Computed values

According to DFT-r2SCAN, LiNa2BiCl6 (space group R3) (remark: without LO-TO splitting) has a highest-frequency Γ mode without LO–TO splitting of 256 cm^-1. According to DFT-PBEsol, LiBC$_4$As$_4$ (space group P$\bar{4}$3m, #215) (remark: without LO-TO splitting) has a highest-frequency Γ mode without LO–TO splitting of 1334 cm^-1.